Calculated properties

We ran PBEsol on HSE06 geometries on a titanium dopant on a gallium site in monoclinic gallia (charge 0, spin 1/2, on the Ga site with 6 O at a mean 2.00 Å, about Cs symmetry, nucleus: Ti with 6 O at 1.96 to 2.14 Å, part of the defect and with the most spin) (remark: transition-metal guests' couplings missed their lab check; much of the isotropic part may be the PAW potential's error; the orbital term is left out, and may be large) and found that its isotropic hyperfine parameter a for ⁴⁷Ti is 18.2 MHz. When a recoiling Te atom in Sb2Te3 (tetradymite structure, bonded to 6 Sb, 140-atom cell at 0 K, at r2SCAN+rVV10's lattice, kicked along [0.66 -1 0.34 -0.02], 48° from pointing at a bonded neighbour, on a line that passes 0.9 Å from the Te atom 4.2 Å ahead, one trajectory after a recoil of 15.7 eV) is calculated with r2SCAN (remark: not checked against measurements), the total formation energy of the relaxed residual defects is 3.51 eV. When migration of the Zr_Sc–Vac_Sc pair in cubic scandium(III) oxide [Ia-3, No. 206] (path: the lowest for long-range travel, charge -2) is calculated with PBEsol (remark: not checked against measurements), the barrier height for migration is 2.80 eV. We ran r2SCAN+rVV10 on a bilayer of SnSSe (S-Sn-Se from the bottom) with its upper layer shifted 7/12 of the cell's long diagonal from AbC CaB stacking (sites lettered from the bottom, anions in capitals, AbC AbC is at 1/3) (remark: not checked against measurements) and found that its total energy relative to the AbC AbC-stacked bilayer is 19.56 meV per unit cell, its vertical distance between the nearest atomic planes of adjacent layers is 3.228 Å and its dipole potential step (upper vacuum relative to lower vacuum) is 573.4 mV. We ran r2SCAN+rVV10 on the band of the bend of OH bonded to Si (mixed with the motion of the slab's own bonds; the lower in wavenumber of 2 such; one mode per cell) at the reacting site before the step O-H* + SiMe3Cl → O-SiMe2Cl* + CH4 on amorphous SiO2 with 4.1 OH/nm² (1.5 nm² cell) (remark: such values missed their lab check in r2SCAN+rVV10; one small patch, and a learned potential made the glass; less sure, as it couples to atoms that were held) and found that its wave number (harmonic) is 830 1/cm. We ran PBEsol (partly with r2SCAN force constants) + T-matrix and Boltzmann transport on an iron dopant on a tin site in cassiterite (stannic oxide) (charge -1, 5 unpaired electrons, no free-carrier scattering, averaged over directions) (remark: the same calculation in r2SCAN missed its lab check on dopants that give free carriers; the defect's scattering is probably a little low; leaves out scattering by the defect's spin or reorientation) and found that its lattice contribution to the thermal conductivity at 300 K with 1 × 10¹⁷ defects per cm³ is 38.4 W m-1 K-1, its κ_ph (T = 300 K, n_def = 1 × 10¹⁸ cm⁻³) is 38.3 W m-1 K-1, its phonon contribution to the thermal conductivity at 300 K with 1 × 10¹⁹ defects per cm³ is 38.0 W m-1 K-1, its 300 K lattice thermal conductivity at a defect density of 1E20 cm-3 is 35.4 W m-1 K-1 and its lattice part of the thermal conductivity at 300 K with 1 × 10²¹ defects per cm³ is 23.5 W m-1 K-1. When the reaction N2H4* → 2 NH2* on Rh(111) precovered with 1.9 (MeCp) per nm² (1.57 nm² cell) is calculated with rev-vdW-DF2 (remark: this method missed its lab check on clean surfaces' barriers; any barrier to entering the layer is left out), the E_TS relative to the gas-phase reactant is -0.77 eV. When Al on Si's site next to Mg on Si's site in 4H-SiC [P63mc] (4H polytype, charge 0, spin 3/2, on the hexagonal site of Si and the quasi-cubic site of Si, about Cs symmetry, nucleus: Mg with 4 C at 2.10 to 2.13 Å, part of the defect, 2.1 Å from the atom with the most spin) is calculated with r2SCAN on HSE06 geometries (remark: the isotropic part lacks core polarization), the A_iso(²⁵Mg) is 5.17 MHz and the anisotropic ²⁵Mg hyperfine coupling constant b (A∥ = a + 2b) is -0.43 MHz.